DFT results

elementary step cyclo[C(CH2CH2)CHCHCHCHCH]* + O* -> cyclo[C(CHCH2)CHCHCHCHCH]* + OH* on the Ru(10-15) surface / harmonic transition-state theory on optB88-vdW//rev-vdW-DF2 (remark: the same calculation in rev-vdW-DF2 missed its lab check on barriers; a lower path, on which other bonds change too, may exist) / log10 of the site-normalized forward rate constant in s⁻¹ at unit coverages, 200 °C -3.1 / log10 of the site-normalized forward rate constant in s⁻¹ at unit coverages, 300 °C -0.3 / log10 of the site-normalized forward rate constant in s⁻¹ at unit coverages, 400 °C 1.6 / log10 k_b (s⁻¹ per site, unit coverages) at 300 °C -3.4
N2H4* dissociation to 2 NH2* on Mo(110) pre-covered with 6.2 Br atoms/nm², supercell area of 1.12 nm² / harmonic transition-state theory on RPBE//rev-vdW-DF2 / lg(k_fwd/s⁻¹) at 200 °C 7.9 / lg(k_fwd/s⁻¹) at 300 °C 8.9 / lg(k_fwd/s⁻¹) at 400 °C 9.6 / log10 k_b (s⁻¹ per site, unit coverages) at 300 °C -13.4